HfO2, tetragonal, S.G. P42/nmc, epitaxially strained to the (101) plane of the polar phase at -2% biaxial strain, in its own lowest-energy orientation by r²SCAN+rVV10 → mean Bader net atomic charge on hafnium 2.73 e, mean Bader net atomic charge on oxygen -1.37 e